a (110) superlattice of rutile TiO2 and SnO2, 1 and 1 cation planes in turn, stress-free by PBEsol (remark: not checked against measurements) => reaction energy for formation from 0.5 TiO2 (rutile) + 0.5 SnO2 (rutile) 89.5 meV per formula unit